DFT results

Within HSE06 (partly with r2SCAN force constants) + T-matrix and Boltzmann transport, C on the O site (C_O) in corundum-type gallium sesquioxide (charge state -1, 1 unpaired electron, free-carrier scattering neglected, defect concentration 1×10²⁰ cm⁻³, directionally averaged) (remark: the same calculation in r2SCAN missed its lab check on dopants that give free carriers; the defect's scattering is probably a little low; leaves out scattering by the defect's spin or reorientation; the change in the bonds probably reaches beyond the atoms calculated) is found to have a lattice thermal conductivity κL at 200 K of 22.8 W m⁻¹ K⁻¹, a lattice thermal conductivity κL at 400 K of 10.2 W m⁻¹ K⁻¹ and a lattice thermal conductivity κL at 600 K of 6.74 W m⁻¹ K⁻¹.
C on the N site (C_N) in wurtzite aluminium nitride (defect charge +5, off-center C resembling an interstitial next to a vacancy, scattering by free carriers excluded, 1e20 defects per cm³, mean over crystal directions) was studied in PBEsol (partly with r2SCAN force constants) + T-matrix and Boltzmann transport (remark: the same calculation in r2SCAN missed its lab check on dopants that give free carriers; the defect's scattering is probably a little low), where its lattice thermal conductivity κL at 200 K equals 116 W m⁻¹ K⁻¹, its lattice thermal conductivity κL at 400 K equals 69.5 W m⁻¹ K⁻¹ and its lattice thermal conductivity κL at 600 K equals 53.1 W m⁻¹ K⁻¹.
Within HSE06 (partly with r2SCAN force constants) + T-matrix and Boltzmann transport, interstitial B in zinc-blende InAs in F-43m (charge +1, no free-carrier scattering, 1e20 defects/cm³) (remark: the same calculation in r2SCAN missed its lab check on dopants that give free carriers; the defect's scattering is probably a little low; from a small supercell, whose images affect the defect strongly) is found to have a lattice thermal conductivity κL at 200 K of 16.2 W m⁻¹ K⁻¹, a lattice thermal conductivity κL at 400 K of 9.33 W m⁻¹ K⁻¹ and a lattice thermal conductivity κL at 600 K of 6.59 W m⁻¹ K⁻¹.
Within HSE06 (partly with r2SCAN force constants) + T-matrix and Boltzmann transport, Be on the Ga site (Be_Ga) in IGZO in R3m (ordered cell, q = +1, no phonon-electron scattering, n_def = 1e20 cm⁻³, isotropic average) (remark: the same calculation in r2SCAN missed its lab check on dopants that give free carriers; the defect's scattering is probably a little low; the real, disordered material conducts heat much less well) is found to have a lattice thermal conductivity κL at 200 K of 28.9 W m⁻¹ K⁻¹, a lattice thermal conductivity κL at 400 K of 13.7 W m⁻¹ K⁻¹ and a lattice thermal conductivity κL at 600 K of 9.11 W m⁻¹ K⁻¹.
Substitutional Ca (Ca_C) in cubic diamond (carbon) (defect conc. 1E20/cm³, charge 0) was studied in r2SCAN + T-matrix and Boltzmann transport (remark: this method missed its lab check; rough, as its electronic state depends on the k-points; sensitive to a small gap between the defect's levels), where its lattice thermal conductivity κL at 200 K equals 881 W m⁻¹ K⁻¹, its lattice thermal conductivity κL at 400 K equals 410 W m⁻¹ K⁻¹ and its lattice thermal conductivity κL at 600 K equals 356 W m⁻¹ K⁻¹.